DFT results

We ran DFT (PBE) on LaPbAlNbO6 (space group F-43m) (at 20 GPa) and found that its lattice constant a is 7.661 Å, its density is 8.303 g/cm³, its mean distance to the nearest neighbour is 2.033 Å, its shortest distance from La to its first shell of neighbours is 2.709 Å, its longest distance from La to its first shell of neighbours is 2.709 Å and its change in volume is -8.816 %.